Calculated properties

| compound | method | remark | binding energy at the most stable site, relative to the free atom (positive = bound) [eV] | adsorption energy at the most stable site relative to bulk Mn, negative if more stable than the bulk [eV] | energy of the lowest-energy site referenced to the adatom on the pristine sheet [eV] |
|---|---|---|---|---|---|
| lone manganese adatom on suspended monolayer 1H-WS2 with a tungsten monovacancy | r²SCAN+rVV10 | this method missed its lab check | 8.21 | -4.76 | -7.58 |